Simulation summary

| crystal | symmetry | system | experiment | method | remark | result |
|---|---|---|---|---|---|---|
| monoclinic CuIrS2 | P21/m, No. 11 | - | - | hybrid DFT (HSE06) | - | calculated largest eigenvalue gap in the neighborhood of the Fermi level 1.850 eV; calculated energy of the lowest unoccupied state relative to the highest occupied state 1.850 eV |
| Pb4SSeTe2 | R-3m | neutral Te-on-Pb antisite (next to 3 Se and 3 Te), 32-atom cell | - | hybrid DFT (HSE06) | - | calculated largest eigenvalue gap in the neighborhood of the Fermi level 0.772 eV; calculated energy of the lowest unoccupied state relative to the highest occupied state 0.772 eV |
| tetragonal Li2Cu2TiS4 | I-42m, No. 121 | - | - | hybrid DFT (HSE06) | - | calculated largest eigenvalue gap in the neighborhood of the Fermi level 2.734 eV; calculated energy of the lowest unoccupied state relative to the highest occupied state 2.734 eV |
| triclinic MnGa2S2Se2 | P1, No. 1 | neutral vacant Se site (Va_Se) (site 1 of 2), 35-atom simulation cell | - | DFT (r2SCAN) | - | calculated largest eigenvalue gap in the neighborhood of the Fermi level 1.751 eV; calculated energy of the lowest unoccupied state relative to the highest occupied state 1.751 eV |
| monoclinic ordered MoS1.25Te0.75 | Pm, No. 6 | neutral antisite Te on the S sublattice (Te_S) (site 5 of 5), 24-atom simulation cell | - | GW (G0W0 from r2SCAN) | - | calculated largest eigenvalue gap in the neighborhood of the Fermi level 1.086 eV; calculated energy of the lowest unoccupied state relative to the highest occupied state 1.086 eV |
| RaGa2Br6 | - | neutral Ra vacancy in a sheet, 36-atom cell | - | hybrid DFT (HSE06) | - | calculated largest eigenvalue gap in the neighborhood of the Fermi level 3.478 eV; calculated energy of the lowest unoccupied state relative to the highest occupied state 0.084 eV; net spin magnetic moment per cell 2 Bohr magnetons; maximum spin magnetic moment on a single atom 0.072 Bohr magnetons |
| LiBaAs | P-6m2 | Sr substituting for Ba, 1 in 8 | - | GW (G0W0 from HSE06) | - | calculated largest eigenvalue gap in the neighborhood of the Fermi level 1.452 eV; calculated energy of the lowest unoccupied state relative to the highest occupied state 1.452 eV |
| scheelite-type YVO4 | I41/a | neutral O vacancy, 24-atom cell | undoped YVO4 (I41/amd): optical gap 4.0 eV (approximate absorption edge) | hybrid DFT (HSE06) | doubtful | calculated largest eigenvalue gap in the neighborhood of the Fermi level 1.991 eV |